HfPt3 [Pm-3m, #221], cell parameters taken from TiPt3 | DFT (PBEsol) | density of states within about 0.2 eV of the Fermi energy: 0.066 states/eV per atom | isotropically averaged Drude plasma energy: 2.291 eV | orientation-averaged ρλ product: 83.09 10⁻¹⁶ Ω m²
Nb4Cu3 [P6/mmm, #191] | hybrid DFT (HSE06) | density of states within about 0.2 eV of the Fermi energy: 0.698 states/eV per atom